Calculated properties

Q: What does r2SCAN+rVV10 give for Al4Ir2NiRh (#99)?
A: The electronic density of states near the Fermi level (within about 0.2 eV) is 0.395 states/eV per atom.

Task: estimate the DFT (LDA) result for LiSn2As2 (R-3m).
Answer: electronic density of states near the Fermi level (within about 0.2 eV) 0.308 states/eV per atom